hydroxylated α-Al2O3(0001), with 15.3 bridging OH per nm², surface O atom (bonded to H and 2 Al, and to In of the adsorbate; donating an H bond to O; level with the adsorbate-free surface's top heavy atom) beside intact adsorbed In(NMe2)3, coverage 0.73 per nm²
functional: r2SCAN+rVV10
bond length d(O-H): 0.99 Å
length of the shortest oxygen–aluminum bond: 1.90 Å
d<sub>max</sub>(O–Al): 2.02 Å
surface–adsorbate O–In bond length: 2.20 Å
donated H-bond length (H···O): 1.78 Å